Within DFT-LDA, GaAlNAs (space group R3m) is found to have a density of states within about 0.2 eV of the Fermi level of 0.156 states/eV per atom and a mean Fermi velocity of 4.791 10⁵ m/s.
The (001) surface of tetragonal tungsten silicide (space group #139) (slab thickness = 15.6 Å) was studied in DFT (PBEsol), where its density of states within about 0.2 eV of the Fermi level equals 0.381 states/eV per atom.
The (100) surface of ordered PtGe0.5Si0.5 (space group #31) (slab thickness = 7.3 Å) was studied in DFT (PBEsol), where its density of states within about 0.2 eV of the Fermi level equals 0.397 states/eV per atom.
Within DFT (PBE), the (100) surface of epsilon-InAu3 (slab thickness = 9.4 Å) is found to have a density of states within about 0.2 eV of the Fermi level of 0.357 states/eV per atom.
Within DFT (PBE), the (11-20) surface of Ru2Ni2SiGe (space group P3m1) (4.1 Å film) is found to have a density of states within about 0.2 eV of the Fermi level of 1.187 states/eV per atom.
Within DFT-LDA, the (101) surface of Fe2KAs2 (space group #139) (slab thickness = 7.2 Å) is found to have a density of states within about 0.2 eV of the Fermi level of 0.942 states/eV per atom, a spin polarisation near the Fermi level of -61.27 % and a largest spin moment on one atom of 2.026 μB.
The (10-10) surface of Pd2Si (dipalladium silicide) (space group #189) (slab thickness = 22.4 Å) was studied in DFT (PBEsol), where its density of states within about 0.2 eV of the Fermi level equals 0.215 states/eV per atom.
The (001) surface of PaC2 (protactinium dicarbide) (space group #139) (slab thickness = 12.2 Å) was studied in DFT (PBEsol), where its density of states within about 0.2 eV of the Fermi level equals 0.904 states/eV per atom.